DFT results

1. model native oxide of W: a-WO3, 4.1 OH nm⁻², reaction Mo(cht)(CO)3 → C10H7MoO3* + H* (by C-H scission; Mo(cht)(CO)3 = tricarbonyl(cycloheptatriene)molybdenum), slab cell with a surface area of 1.46 nm²: r²SCAN+rVV10 (remark: not checked against measurements; one patch of a glass that a learned potential made) reaction energy (from the separated reactants to the adsorbed products) 0.32 eV